r2SCAN+SOC predicts that Hf$_{3}$PtSe$_{8}$ [P-3m1] (-1.6% biaxial strain parallel to (0001)) has a calculated bandgap energy of 0.38 eV.